First-principles data

Compound  Case  Theory  Remark  Result
(101) face of α-cristobalite (SiO2) bearing 4.9 single silanols (≡Si–OH) per square nanometre  reaction O-H* + SiH2Me2 → O-SiHMe2* + H2 (first ligand exchange), simulation box cross-sectional area: 1.63 nm2  rev-vdW-DF2//r²SCAN+rVV10  r2SCAN+rVV10 missed its lab check on barriers  ΔE‡ relative to the adsorbed reactants 1.52 eV; ΔE‡ relative to separated reactants 1.15 eV; activation barrier for the reverse reaction, starting from the adsorbed products 2.36 eV; overall E_a (max. rise from any state to a later state, incl. desorption) 1.52 eV
bare Cu(111)  C atom (bonded to 3 H and C; one of 3 alike) of intact adsorbed tBuNH2, coverage 1.14 per nm²  r²SCAN ΔSCF on r²SCAN+rVV10 geometries  not checked against measurements  initial-state part of the C 1s shift (relative to C bonded to 3 H and C in gaseous tBuNH2, after adding the adsorbate-free surface's work function) 1.45 eV
amorphous In-Ga-Zn-O (In:Ga:Zn = 1:1:4)  Zn atom (bonded to 4 O; to 3 O without the defect; 3.87 Å from the defect) at an O vacancy with one H 3.8 Å away (charge -1; as H on metal; the missing O was bonded to 1 In, 1 Ga and 2 Zn; the metals nearest to the vacant site are Zn at 1.6 Å, In at 1.6 Å, Zn at 2.1 Å, Zn at 2.4 Å and Ga at 2.9 Å)  r2SCAN meta-GGA  such values missed their lab check; a learned potential made the glass; it may ionize in a larger cell; metals trap two of the electrons, and in HSE06 such forms are almost never as stable as charge +1  nuclear quadrupole coupling constant C_Q of ⁶⁷Zn 31.3 MHz; EFG asymmetry parameter η 0.19
reaction HfCpNCl2* → HfNCl2* + (Cp)* on Hf/N-terminated HfN(100)  -  r²SCAN+rVV10//rev-vdW-DF2  the same calculation in rev-vdW-DF2 missed its lab check; the saddle is mainly another motion than the bond's breaking  forward barrier E_a,fwd, referenced to the adsorbed reactant 2.00 eV
SiH3CH3(ads) → CH3(ads) + SiH3(ads) on the Si-terminated (10-12) surface of NbSi2 at a CH3O precoverage of 7.8 nm⁻²  slab area 1.53 × 10⁻¹⁴ cm² per cell  RPBE//rev-vdW-DF2  the surface itself rearranges; the layer rearranges into a higher form than its reference, and a lower one may exist; only an estimate, as no saddle converged  reverse barrier height, E_b,rev, from products at infinite separation on the surface 1.62 eV; transition-state energy referenced to the vapour-phase reactant 3.67 eV
Al_2 cluster on β-Si3N4(10-10) with 4.5 NH2 and 4.5 NH groups per nm²  no reaction with the surface  r²SCAN+rVV10  this method missed its lab check; may include a change of the surface itself; an atom lies within the surface  energy of the heaped or upright form relative to the flat-lying form 0.31 eV
clean Ru(0001) surface  band of the rock of CH2 bonded to O and Ru (mixed with the twist of CH2 bonded to O and Ru; one mode per cell) at the reacting site after the step OMe* → H2C=O* + H* (earlier: OMe is adsorbed alone), computational cell 1.0 nm² in area  DFT (PBEsol)  not checked against measurements; the product may have lower forms  integrated IR absorption intensity per cell, polarised along the surface normal 0.0 km/mol
second reaction intermediate (IM2) in the aqueous-phase Zr–O scission of the ZrO2 model cluster Zr(OH)F2-OZr(OH)3 by H3PO4  3 further explicit waters, etchant at 1 mol/L, a path on which the metal first binds the new group; at this point: with the bond whole and a new group other than water on the metal  ωB97M-V/SMD//B3LYP-D4  -  Zr(central)–O(leaving) Wiberg index 0.40; partial charge on the central Zr from IAO population analysis 1.83 e; leaving-oxygen IAO charge -0.80 e
gaseous ZnH(SMe)  name: hydrido(methanethiolato)zinc  binary-encounter-Bethe (BEB) theory on G0W0 levels//ωB97X-D3(BJ)  not checked against measurements  electron ionization (EI) cross-section peak energy 70 eV
amorphous In-Ga oxide (In:Ga = 2:1)  hydroxyl's O at interstitial H (charge -1; with two electrons trapped on metals)  HSE06 on r²SCAN geometries  such values missed their lab check; a learned potential made the glass; most sites may ionize in a larger cell; some sites aren't minima in HSE06; some sites include a lasting rearrangement of the glass; most sites are probably less stable than at charge +1  size of the quadrupole coupling C_Q of ¹⁷O, mean over the 14 sites where it's bonded to 3 In 4.85 MHz; absolute value of C_Q(¹⁷O), averaged over the 4 sites with 1 In + 1 Ga coordination 5.84 MHz
a bilayer of α-In2Se3-type Ga2Te3 (fourfold side down) on α-In2Se3-type Ga2Te3 (fourfold side up) sliding from AcBbA BaAcB to AcBbA CbBaC stacking  sites lettered from the bottom, anions in capitals  optB86b-vdW  not checked against measurements; a layer's own planes slip at some shifts, so it may keep its form only by symmetry  lattice parameter fixed to that of the isolated monolayer 4.109 Å
tungsten(IV) selenide  primary W recoil, 2H stacking, 6 Se nearest neighbours, 0 K, 150-atom cell with r2SCAN+rVV10 lattice parameters, initial velocity roughly 3° from [-1010], at 38° to a bond, line of flight passing 1.6 Å from the W atom 2.9 Å ahead, individual trajectory for a 42.8 eV recoil  PBEsol on r²SCAN geometries  not checked against measurements  excess energy of the relaxed damaged cell over the undamaged cell 8.80 eV